With HSE06 at r2SCAN's lattice, we obtain for Ge on Al's site next to Si on Al's site in wurtzite AlN in P63mc (charge -2, Cs symmetry) a shortest Si–N bond length at the defect (72-site supercell, single k-point) of 1.664 Å. Calculations on a Si atom (in C4H12NSi; bonded to N and 2 C, and to C of the surface) of reacted SiMe3(NMe2) (split into C4H12NSi (on C) and CH3 (on C)) on unpassivated diamond (100) 2×1 with symmetric dimers (0.99 nm⁻² coverage) with r2SCAN+rVV10 (remark: other products may be lower) yield an interatomic distance between bonded Si and N atoms of 1.79 Å, a length of the shortest silicon–carbon bond of 1.87 Å, a maximum bond distance r_max(Si–C) of 1.88 Å, a Si–C bond length to the surface of 1.95 Å and a height h above the top non-H atom of the adsorbate-free slab of 2.0 Å. With r2SCAN+rVV10, we obtain for a Si atom (in C3H10NSi; bonded to N and 3 C) of the adsorbed product of the step SiMe3(NHSiMe3) → SiMe3* + NHSiMe3* on bare TiN(100) (coverage 0.86 per nm²) (remark: the program warned about the relaxation's electronic state; the product may have lower forms) an interatomic distance between bonded Si and N atoms of 1.71 Å, an interatomic distance between bonded Si and C atoms of 1.88 Å and a height h above the top non-H atom of the adsorbate-free slab of 3.3 Å.